Computed values

Compound  Space group  Theory  Remark  top zone-centre optical mode [cm-1]
HfSi2Zr  P4/mmm, No. 123  DFT (PBEsol)  without LO-TO splitting  365
U2NiCdSn2  P-6m2  PET-OMat-S (machine-learned potential)  without LO-TO splitting  164
CsF6HgIn  P312, No. 149  PET-MAD-S 1.6 (machine-learned potential)  without LO-TO splitting  468
AsBa2O6Ta  Fm-3m, No. 225  MACE-MPA-0 (machine-learned potential)  without LO-TO splitting  719
Fr2H6Hf  P-3m1, No. 164  PET-MAD-S 1.6 (machine-learned potential)  without LO-TO splitting  1570
Al6CoNiRh4  C2/m, No. 12  DFT (PBEsol)  without LO-TO splitting  375
Rh7Zn  Fm-3m, No. 225  DFT (PBEsol)  without LO-TO splitting  266
Au2Mg  P63/mmc  SevenNet-l3i5 (machine-learned potential)  without LO-TO splitting  226